Simulation summary

According to PBEsol, the W impurity on the (111) surface of Cu (Fm3̄m) (unreconstructed, with the B step (close-packed, with a triangular microfacet), on the vicinal (332) surface with terraces 11.7 Å wide, one W per 7.6 Å of step, with W as an adatom on the terrace) has a local magnetic moment on W of 2.3 μ_B.